Computed values

Ba₈Y₄CuW₃O₂₄ (I4/mmm) | r²SCAN+U | net moment: 0.00 μB/atom
Fe₃Rh₄In (P4/mmm) | DFT-r2SCAN | volume: 14.2 Å³/atom
Na₂AuAs (Cmcm) | r²SCAN+rVV10 | shear modulus: 19 GPa | Young's modulus: 49 GPa
Cu₂MgSiTeSe₃ (Cm) | DFT-r2SCAN | density: 4.85 g/cm³ | energy above competing phases: 49 meV/atom | cohesive energy: 3.56 eV/atom